Computed values

At the r2SCAN+rVV10 level, cation-deficient wurtzite Al0.75Sc0.25N with 2.08% of cation sites vacant to compensate Zr on 6.25% of cation sites ((0001) film, -1% epitaxial strain, one Al32Sc12Zr3N48 SQS supercell) shows an effective coordination number of N of 3.7 and a mean N bond length of 1.935 Å.